LDA predicts that a (110) surface slab of mercury(II) telluride (HgTe) (about 7 Å thick) has a VBM depth below vacuum of 5.26 eV. PBE gives tetragonal barium tellurate (BaTeO4) (No. 88) a ρ of 5.147 g/cm³, a nearest-neighbor distance averaged over all atoms of 1.997 Å, a lattice constant a of 5.747 Å and a lattice parameter c of 12.85 Å.